Calculated properties

r2SCAN-L predicts that LaPtAuIn (R3m) has a volume of 23 Å³/atom. PBEsol gives WInO4 (Cmmm, #65) (+3% (001) biaxial strain, out-of-plane dimension fixed) a calculated band gap of 0.0 eV. PBEsol predicts that Y2SiSe (I41/amd, #141) (remark: doubtful) has a resistivity from phonons at 300 K (in the basal plane) of 35.06 μΩ cm, a resistivity from phonons at 300 K (along c) of 33.43 μΩ cm, an electron-phonon coupling constant λ of 0.147 and an electrons' mean free path at 300 K of 15.27 nm. r2SCAN+D3(BJ) gives TaWV2S8 (Pmm2, #25) ((010)-plane biaxial strain: +1.6%) (remark: without LO-TO splitting) a highest zone-center phonon of 410 cm-1. r²SCAN gives BaSr3SbBr5 (Imm2, #44) a longest distance from Sb to its first shell of neighbours of 3.428 Å. PBEsol predicts that Sc2GaAlN4 (C2/m) has a lowest optical phonon at the zone centre (negative if imaginary) of 146.8 cm⁻¹, a mean electronic relative permittivity of 8.432 and a long-wavelength refractive index (mean over directions) of 2.904. LDA gives In4NPAs2 (R3m, #160) (under uniaxial strain of +2% in the [1-100] direction, other dimensions fixed) a density of states within about 0.2 eV of the Fermi level of 0.096 states/eV per atom, an energy relative to the unstrained cell of 3.103 meV/atom and a uniaxial stress, positive in tension of 2.058 GPa. HSE06 predicts that AgIn3Sb2Te2 (P-4m2) (+2% biaxial strain in the (001) plane) has a calculated band gap of 0.3 eV.